| Compound | Space group | System | lab value | Method | Result |
|---|---|---|---|---|---|
| triclinic ordered TcSe0.5S1.5 | P-1, No. 2 | - | - | r2SCAN | formation energy -0.69 eV/atom |
| trigonal Pd3IrTe4 | P-3m1, No. 164 | - | - | r2SCAN | net magnetic moment 0.00 μB/atom |
| hexagonal CaMgIn | P-62m, No. 189 | wavelength: 300, thickness: 10 | - | PBEsol, from the optical spectrum | plasma energy of the free electrons 3.31 eV |
| tetragonal ThSbSe | P4/nmm, No. 129 | - | - | PBEsol | phonon-limited resistivity at 300 K along the best direction 9.99 μΩ cm; ratio of the highest to the lowest resistivity by direction 15.63; resistivity at 300 K of a square wire 8 nm wide 26.8 μΩ cm |
| trigonal AgMgInBr6 | P312, No. 149 | - | - | r2SCAN | mean electron effective mass 0.49 m_e |
| alpha-PbO2-type stannic oxide | Pbcn, No. 60 | gap: HSE06, wavelength: 589, thickness: 500 | SnO2 (P42/mnm): refractive index = 2.1; SnO2 (cassiterite (rutile), P42/mnm): size of the birefringence = 0.097 (at 589 nm) | an independent-particle absorption spectrum (r2SCAN, shifted to HSE06's gap) | computed height of the onset of absorption above the band gap 0.14 eV; spread of the onset of absorption between polarisations 0.47 eV; absorption coefficient at 589 nm 0.00 per μm; limiting solar efficiency of a film 500 nm thick 2.3 %; refractive index at 589 nm 2.00; birefringence at 589 nm 0.032 |
| rhombohedral zirconium oxysulfide (ZrOS) | R-3m, No. 166 | - | - | HSE06 | computed band gap 3.27 eV |
| monoclinic Ca3B2AsH9 | P2_1, No. 4 | - | - | a learned potential, harmonic, on a structure that the potential relaxed and DFT didn't | lowest optical phonon at Γ (negative if imaginary) by a learned potential 88 cm⁻¹; highest phonon at Γ without the LO shift by a learned potential 2463 cm⁻¹; lowest phonon among the waves that double the cell (negative if imaginary) by a learned potential 51 cm⁻¹; most imaginary phonon (negative, or 0 if there is none) by a learned potential 0 cm⁻¹; top of the phonon spectrum by a learned potential 2468 cm⁻¹; mean phonon frequency by a learned potential 888 cm⁻¹ |
| B2 LaMg | Pm-3m, No. 221 | - | - | r2SCAN+rVV10 | net magnetic moment 0.00 μB/atom |
| orthorhombic YNi2RhPt2 | Cmmm, No. 65 | compare: mixture | - | RPBE | volume in RPBE 16.64 Å³ per atom; formation energy in RPBE -0.542 eV per atom; largest moment on an atom in RPBE 0.00 μB |
| tetragonal NaLiS | P4/nmm, No. 129 | - | - | r2SCAN | static dielectric constant 8.9 |
| trigonal Cs4MnZr2Cl12 | P3m1, No. 156 | - | - | r2SCAN+rVV10 | formation energy -2.21 eV/atom |
| monoclinic thallium antimony sulfide (TlSbS2) | Cm, No. 8 | - | - | r2SCAN | hole mass in the heaviest direction 0.55 mₑ; holes' distance to the next band at their edge 1.75 eV; electrons' least distance to the next band, among the states near their edge 1.40 eV; holes' least distance to the next band, among the states near their edge 1.61 eV |
| monoclinic Cs2GeTe2S | C2/m, No. 12 | - | - | r2SCAN+rVV10 | computed least direct gap 1.04 eV |
| orthorhombic FeNiBe3 | Cmcm, No. 63 | - | - | r2SCAN | formation energy -0.18 eV/atom |
| trigonal Zr2CSb2 | P-3m1, No. 164 | - | - | r2SCAN+rVV10 | formation energy -0.69 eV/atom |